First-principles data

formula & symmetry & method & dimensionless Fröhlich hole–LO-phonon coupling strength & Fröhlich coupling constant α$_e$ \\
\hline
Y$_3$CuGeSe$_7$ & P6$_3$ & r2SCAN & 1.3 & 0.95 \\
ordered Ga$_{0.5}$Al$_{0.5}$N & P3m1 & r2SCAN & 1.4 & 0.56 \\
Sr$_3$AlO$_4$F & I4/mcm & r2SCAN & 6.7 & 2.9 \\
Ca$_2$SiS$_4$ & Pnma & r2SCAN & 3.3 & 2.6 \\